Computed values

Na adatom on W(100); r²SCAN+rVV10 (remark: the slab's magnetism may be an artefact); nearest W neighbor distance in the transition-state geometry of the most favorable hop 3.21 angstrom; perpendicular height at the transition state for the most favourable hop, referenced to the clean surface's highest atom 2.66 angstrom; Bader charge at the transition state for the most favourable hop 0.79 e; magnitude of the Hirshfeld atomic spin population N↑ − N↓ of the adatom at the easiest hop's saddle point 0.01 Bohr magnetons